| Crystal | Theory | Remark | Log10 of the forward rate constant in s⁻¹ (200 °C) | Log10 of the forward rate constant in s⁻¹ (300 °C) | Log10 of the forward rate constant in s⁻¹ (400 °C) | Log10 of the backward rate constant in s⁻¹ (300 °C, per site at unit coverages) |
|---|---|---|---|---|---|---|
| CH3CH(CH3)CH2C(CH3)CH3(ads) → CH3CH(CH3)CHC(CH3)CH3(ads) + H(ads) on the Ru(10-11) surface | harmonic transition-state theory on r2SCAN+rVV10//rev-vdW-DF2 | the same calculation in rev-vdW-DF2 missed its lab check on barriers | 13.0 | 13.1 | 13.1 | 5.4 |